Computed values

* Ca2Pd6B (Fm-3m): DFT (LDA) density of states within about 0.2 eV of the Fermi energy 0.198 states/eV per atom